Simulation summary

Crystal & Space group & Method & Remark & InSe–AlSe mixing energy (C2/m endmembers as reference) [meV/atom] \\
\hline
Al₃InSe₄ & P1, triclinic & LDA & doubtful: it includes the strain energy of another functional's geometry & 0.187 \\